Task: estimate the HSE06 result for wurtzite AlN co-doped with Zn (8.33% of cation sites) and Sn (8.33% of cation sites) (fully relaxed, single Al40Zn4Sn4N48 SQS, single domain) (remark: not checked against measurements).
Answer: e33 1.56 C m⁻², e31 -0.62 C m⁻², e15 -0.36 C m⁻² and e31,f -1.10 C m⁻²

Q: What does LDA give for polar orthorhombic (Pca21) Hf0.5Zr0.5O2 with C on 3.12% of the cation sites (stress-free, one quasi-random Zr16Hf15CO64 cell, single domain, axis 1 the long one and 3 along the polarization as counted from fluorite) (remark: not checked against measurements)?
A: The e33 is -1.26 C m⁻², the e31 is -1.06 C m⁻², the e32 is -1.29 C m⁻², the e15 is -0.15 C m⁻² and the e24 is 0.61 C m⁻².

Q: What does r²SCAN+rVV10 give for wurtzite Al0.75Sc0.25N co-doped with Zn on 8.33% of cation sites and O on 8.33% of anion sites (fully relaxed, single Al32Sc12Zn4N44O4 SQS, single domain) (remark: not checked against measurements)?
A: The e33 is 2.34 C m⁻², the e31 is -0.72 C m⁻², the e15 is -0.28 C m⁻² and the e31,f is -2.00 C m⁻².

Task: estimate the r²SCAN result for wurtzite GaN co-doped with Zn (16.7% of cation sites) and Zr (16.7% of cation sites) ((0001) thin film under +2% biaxial strain, one quasirandom Ga32Zn8Zr8N48 supercell, monodomain state) (remark: not checked against measurements).
Answer: e33 2.16 C m⁻², e31 -0.29 C m⁻², e15 -0.15 C m⁻² and e31,f -1.23 C m⁻²

Task: estimate the r²SCAN+rVV10 result for lutetium-doped HfO2 in the polar Pca2_1 phase, Lu on 6.25% of cation sites with compensating V_O on 1.56% of O sites ((001) film with ε_xx = ε_yy = 0% in the film plane, one quasirandom Hf30Lu2O63 supercell, monodomain, index 1 for the long axis, index 3 for the polarization direction relative to fluorite) (remark: not checked against measurements).
Answer: e33 -1.27 C m⁻², e31 -1.32 C m⁻², e32 -1.33 C m⁻², e15 -0.18 C m⁻² and e24 0.61 C m⁻²

Task: estimate the PBEsol result for polar orthorhombic (space group No. 29) ZrO2 co-substituted with La (3.12% of cation sites) and Al (3.12% of cation sites) plus compensating O-site vacancies (1.56% of O sites) (fully relaxed, one Zr30LaAlO63 special quasirandom structure (SQS), single-domain, x_1 along the long axis and x_3 along P, with P referenced to fluorite) (remark: not checked against measurements).
Answer: e33 -1.67 C m⁻², e31 -1.37 C m⁻², e32 -1.89 C m⁻², e15 -0.20 C m⁻² and e24 0.63 C m⁻²

Q: What does PBEsol give for polar orthorhombic (Pca21) ZrO2 with Ti on 6.25% of the cation sites ((001) film at 0% biaxial strain, one quasi-random Zr30Ti2O64 cell, single domain, axis 1 the long one and 3 along the polarization as counted from fluorite) (remark: not checked against measurements)?
A: The e33 is -1.98 C m⁻², the e31 is -2.60 C m⁻², the e32 is -2.37 C m⁻², the e15 is -0.47 C m⁻² and the e24 is 0.72 C m⁻².

Task: estimate the PBEsol result for calcium-doped HfO2 in the polar Pca2_1 phase, Ca on 3.12% of cation sites with compensating V_O on 1.56% of O sites ((001) film with ε_xx = ε_yy = +2% in the film plane, one quasirandom Hf31CaO63 supercell, monodomain, index 1 for the long axis, index 3 for the polarization direction relative to fluorite) (remark: not checked against measurements).
Answer: e33 -1.90 C m⁻², e31 -2.73 C m⁻², e32 -1.77 C m⁻², e15 -0.55 C m⁻² and e24 0.42 C m⁻²

Q: What does HSE06 give for wurtzite GaN with Li on 2.08% of the cation sites and Ti on 4.17% of the cation sites (stress-free, one quasi-random Ga45Ti2LiN48 cell, single domain) (remark: not checked against measurements)?
A: The e33 is 0.80 C m⁻², the e31 is -0.40 C m⁻², the e15 is -0.27 C m⁻² and the e31,f is -0.61 C m⁻².

Q: What does PBEsol give for wurtzite AlN co-doped with Zn (8.33% of cation sites) and Hf (8.33% of cation sites) ((0001) thin film under -1% biaxial strain, one quasirandom Al40Zn4Hf4N48 supercell, monodomain state) (remark: not checked against measurements)?
A: The e33 is 1.66 C m⁻², the e31 is -0.75 C m⁻², the e15 is -0.40 C m⁻² and the e31,f is -1.36 C m⁻².

Q: What does HSE06 give for w-Al0.75Sc0.25N:La with La at 8.33% of cation sites (fully relaxed, single Al32Sc12La4N48 SQS, single domain) (remark: not checked against measurements)?
A: The e33 is 2.29 C m⁻², the e31 is -0.64 C m⁻², the e15 is -0.41 C m⁻² and the e31,f is -1.82 C m⁻².

Q: What does r²SCAN+rVV10 give for oxygen-deficient ferroelectric o-phase Hf0.5Zr0.5O2 (Pca2_1), uncompensated, O-site vacancy fraction 3.12% ((001) film with ε_xx = ε_yy = 0% in the film plane, one quasirandom Hf16Zr16O62 supercell, monodomain, index 1 for the long axis, index 3 for the polarization direction relative to fluorite) (remark: not checked against measurements)?
A: The e33 is -1.84 C m⁻², the e31 is -1.41 C m⁻², the e32 is -1.60 C m⁻², the e15 is -0.21 C m⁻² and the e24 is 0.67 C m⁻².